compound & space group & system & method & electron affinity χ [eV] \\
\hline
(011) CuNi2(PO4)2 surface & P21/c, #14 & top layer Ni, then half a layer of O and O, from the bulk band edges & r2SCAN+U & 4.82 \\